Calculations on a substitutional Mo impurity at the P site in AgCu₂PS₄ (Pmn2₁, orthorhombic) (site fraction 1/4) with DFT (r2SCAN) yield a cell length a of 7.628 Å, a lattice constant b of 6.337 Å, a cell length c of 6.220 Å, a mean dopant–neighbour distance over the 4 closest atoms of 2.254 Å and a per-atom volume change ΔV/V0 of 1.774 %.

Calculations on a substitutional Bi impurity at the Sn site in RhSn₂ (Fm3̄m, cubic) (site fraction 1/16) with DFT (r2SCAN) yield a cell length a of 6.367 Å, a mean dopant–neighbour distance over the 4 closest atoms of 2.813 Å and a per-atom volume change ΔV/V0 of 0.994 %.

With DFT (r2SCAN), we obtain for Na₂AgAuTe₂ (P6̄m2, hexagonal) a cell length a of 4.695 Å, a cell length c of 8.323 Å, a density ρ of 6.333 g cm⁻³, an average nearest-neighbour interatomic distance of 2.946 Å and a shortest nearest-neighbor distance of 2.711 Å.

Calculations on Ru substituting for Ni in O1-NiO2 (P-3m1) (1 in 9) with r²SCAN+D3(BJ) yield a cell length a of 2.818 Å, a cell length c of 4.334 Å, a mean dopant–neighbour distance over the 6 closest atoms of 1.957 Å and a per-atom volume change ΔV/V0 of 2.249 %.

With DFT (r2SCAN), we obtain for a substitutional S impurity at the P site (site 3 of 4) in AlB₃P₄ (R3m, rhombohedral) (site fraction 1/16) a cell length a of 3.326 Å, a cell length c of 33.98 Å, a mean nearest-neighbor distance dNN of the dopant site of 2.042 Å and a per-atom volume change ΔV/V0 of -0.933 %.

With hybrid DFT (HSE06), we obtain for YSc₂N₃ (Cmcm, orthorhombic) a cell length a of 11.43 Å, a lattice constant b of 6.567 Å and a cell length c of 4.650 Å.

Calculations on Ge substituting for As (4-fold site) in SrNiAs2 (C2/c) (1 in 16) with DFT (r2SCAN) yield a cell length a of 4.388 Å, a lattice constant b of 16.40 Å, a cell length c of 4.434 Å, a mean dopant–neighbour distance over the 4 closest atoms of 2.437 Å and a per-atom volume change ΔV/V0 of -0.160 %.

With hybrid DFT (HSE06), we obtain for HgZn₂SSe₂ (Imm2, orthorhombic) a cell length a of 4.051 Å, a lattice constant b of 4.080 Å, a cell length c of 17.42 Å, a density ρ of 6.014 g cm⁻³, an average nearest-neighbour interatomic distance of 2.456 Å and a shortest nearest-neighbor distance of 2.383 Å.